r2SCAN+rVV10 predicts that La<sub>3</sub>Sb<sub>3</sub>N [C2/m] has a plasma frequency of 2.14 eV, a rms Fermi velocity of 4.02 ×10⁵ m/s, a resistivity times mean free path of 49.6 ×10⁻¹⁶ Ω m², a lowest plasma frequency of 0.91 eV, a highest plasma frequency of 3.18 eV and a resistivity times mean free path along best axis of 25.9 ×10⁻¹⁶ Ω m².